{"compound": "Na15Nd12Bi7O36", "space_group": "P1", "method": "r2SCAN+rVV10", "remark": "4f levels left out", "theoretical bandgap [eV]": 2.14}
{"compound": "Ba₃Sc₄O₉", "space_group": "No. 176", "method": "r2SCAN", "position of the strongest infrared absorption line [1/cm]": 287, "maximum IR mode intensity [km/mol per formula unit]": 4708, "total integrated infrared absorption intensity per unit volume [km/mol per Å³]": 67.72, "strongest IR peak intensity normalized to the sum of all IR intensities [%]": 30, "maximum zone-center phonon frequency without the nonanalytic correction [1/cm]": 752}
{"compound": "SrFe₄Si₂P₂", "space_group": "No. 12", "method": "r2SCAN", "density ρ [g/cm^3]": 4.99, "energy relative to competing phases [meV per atom]": 211, "cohesive energy per atom [eV/atom]": 4.41, "total density of states (TDOS) at EF [per eV per atom]": 0.58}
{"compound": "MnAl₂(031) surface", "space_group": "No. 71", "method": "r2SCAN", "specific surface energy [J/m2]": 1.30}